We ran PBE+D3 on ordered GaP0.5As0.25Sb0.25 (space group R3m) (remark: doubtful: it includes the strain energy of another functional's geometry) and found that its formation energy is -0.31 eV per atom.